Computed values

compound; system; method; remark; initial-state contribution to the O 1s binding energy shift from the average over O atoms in the defect-free film [eV]; initial-state chemical shift of the O 1s XPS binding energy from the same atom's defect-free value [eV]
a-InGaZnO4 (low density, 4.75 g/cc); "O atom (bonded to 3 In; 3.45 Å from the defect) at an O vacancy holding one H (charge -1; as H on metal; the missing O was bonded to 2 In, 1 Ga and 1 Zn; nearest metals Ga at 1.7 Å, Zn at 2.6 Å, In at 2.6 Å, In at 3.0 Å and Zn at 3.4 Å)"; r2SCAN; "not checked against measurements; a learned potential made the glass; it may ionize in a larger cell; metals trap two of the electrons, and in HSE06 such forms are almost never as stable as charge +1; includes a lasting rearrangement of the glass; without the cell's charged background, about 0.2 eV higher per unit of positive charge; with the core hole its sign may differ"; -0.34; 0.07